Simulation summary

compound  space group  system  method  remark  result
ZrSSe  P3m1  -  rev-vdW-DF2  -  volume 24 Å³/atom
IrO$_{4}$Sn  Cmmm, #65  (100)-oriented surface, 10.0 Å thick film  DFT (PBE)  -  surface energy 1.4 J/m2
lead zirconate titanate 50/50  Amm2, #38  -  SevenNet-0 (machine-learned potential)  -  formation energy -2.4 eV/atom
CoSiV  -  slab cut parallel to the (110) plane, around 12 Å in thickness, indices relative to the ordered structure's axes  r2SCAN meta-GGA  doubtful: so small a gap may close between the k-points  calculated band gap 0.0 eV
GeS$_{4}$Sc$_{2}$  I-4m2, #119  -  DFT (PBE)  -  mean electron effective mass 0.48 m_e
L12 Au$_{3}$Pt  Pm-3m, #221  -  DFT (PBEsol)  -  lattice constant a 4.036 Å
GaInNSb  P3m1, #156  (11-20)-oriented surface, 5.8 Å thick film  RPBE+D3  doubtful: the gap is so narrow that the bands may be crossed or inverted  calculated smallest direct gap 0.538 eV
Al$_{6}$LuTh  P-6m2, #187  (11-20)-oriented surface, 12.6 Å thick film  MACE-MPA-0 (machine-learned potential)  -  surface energy 1.1 J/m2
GeSi  R-3m, #166  neutral point defect Si$_\text{i}$, 64-atom simulation cell, Ge-rich chemical potentials  MACE-MPA-0 (machine-learned potential)  -  formation energy 2.9 eV
Mo$_{4}$S$_{5}$Se$_{3}$  P3m1, #156  neutral point defect V$_\text{Mo}$ (site 2 of 4), 36 atoms/cell  PBE+D3(BJ)  -  mean outward shift of the defect site's first shell of neighbours -0.110 Å; largest shift of a host atom 0.122 Å
Al$_{2}$CoCu  Pmn2$_{1}$, #31  (100)-oriented surface, 8.3 Å thick film  DFT (PBEsol)  -  surface energy 1.6 J/m2
Al$_{4}$N$_{3}$P  P3m1, #156  -  PET-MAD-S 1.6 (machine-learned potential)  -  volume 12 Å³/atom
WVS4  P-6m2  P substituting for S (next to 3 W), 25% P  WC  -  density of states within about 0.4 eV of the Fermi level 0.672 states/eV per atom; spin polarisation near the Fermi level -7.16 %; net spin moment of the cell 0.639 μB; largest spin moment on one atom 0.517 μB
orthorhombic GeS  Pnma  I substituting for S, 1 in 16  optB88-vdW  doubtful: it includes the strain energy of another functional's geometry  substitution energy 1.3 eV
GeO$_{8}$Si$_{3}$  C2, #5  -  DFT (PBEsol)  -  mean electronic relative permittivity 2.412; long-wavelength refractive index (mean over directions) 1.553
GePb  F-43m, #216  (110)-oriented surface, 13.7 Å thick film  AM05  doubtful  density of states within about 0.2 eV of the Fermi level 0.199 states/eV per atom
AsLiMg  F-43m, #216  (110)-oriented surface, 6.6 Å thick film  HSE06@PBE  -  calculated smallest direct gap 1.964 eV
AlCu$_{2}$Mo  P4/mmm, #123  (110)-oriented surface, 3.9 Å thick film  DFT (PBE)  -  work function 4.3 eV
CoCu  P-6m2  (11-20) surface, 7.4 Å film  DFT (PBE)  -  work function 4.4 eV
S$_{3}$TeW$_{2}$  Pmn2$_{1}$, #31  -  HSE06@PBE  -  calculated smallest direct gap 1.620 eV
GeSiW  I4mm, #107  point defect Sb$_\text{Ge}$, 20% Sb doping  revPBE  -  density of states within about 0.4 eV of the Fermi level 0.218 states/eV per atom
FeSi$_{2}$V  P2$_{1}$, #4  (100)-oriented surface, 4.6 Å thick film  DFT (PBE)  doubtful  density of states within about 0.2 eV of the Fermi level 0.795 states/eV per atom
MgO$_{2}$Zn  P3m1, #156  (11-20)-oriented surface, 4.9 Å thick film  PBE+D3(BJ)  -  ionization energy 5.7 eV
Se  P3121  neutral O interstitial, under -0.8% of biaxial strain in the (0001) plane, 27-atom cell, from the pure elements  SevenNet-l3i5+D3(BJ) (machine-learned potential)  -  formation energy -0.1 eV